First-principles data

PBE0@PBE run on BeZn3Te4 (P3m1) finished: theoretical VBM–CBM gap = 3.23 eV
GGA-PBEsol run on Ge7Si9 (Pm), -1.2% biaxial strain in the (010) plane finished: theoretical VBM–CBM gap = 0.24 eV
revPBE run on Ir2GeSi2 (I4/mmm), ε_biax = +2.25% in the (001) plane finished: theoretical VBM–CBM gap = 0.00 eV
GGA-PBE run on InSbSe2 (P3m1) finished: theoretical VBM–CBM gap = 0.91 eV
GGA-PBE run on In4P2AsSb (Pm) finished: theoretical VBM–CBM gap = 0.00 eV
GGA-PBEsol run on Cd5ZnS5Se (P3m1) finished: theoretical VBM–CBM gap = 0.60 eV
HSE06@PBE run on LaYAl2O6 (R32) finished: theoretical VBM–CBM gap = 6.68 eV
GGA-PBEsol run on Cu2STe (P3m1) finished: theoretical VBM–CBM gap = 0.00 eV